Computed values

| Compound | Symmetry | Method | Remark | ΔE$_{mix}$ vs. R$\bar{3}$ GaAlO$_3$ and R$\bar{3}$ GaInO$_3$ [meV atom⁻¹] |
|---|---|---|---|---|
| Ga$_4$AlIn$_3$O$_{12}$ | R3, No. 146 | DFT (PBEsol) | doubtful: it includes the strain energy of another functional's geometry | 24.75 |